At the GGA-PBEsol level, the SiSn (10-11) surface (space group R-3m, #166) (14.3 Å film with H-terminated surfaces) (remark: doubtful) shows a density of states within about 0.2 eV of the Fermi level of 0.045 states/eV per atom.